Computed values

r²SCAN+D3(BJ) gives Bi₈Se₃Te in P3m1 a unit-cell edge length a of 4.266 Å, a c of 24.20 Å, a density ρ of 8.866 g cm⁻³ and a nearest-neighbor distance averaged over all atoms of 3.017 Å.